Simulation summary

Within r2SCAN, tetragonal UNF in P4/nmm is found to have a formation enthalpy of -2.77 eV/atom.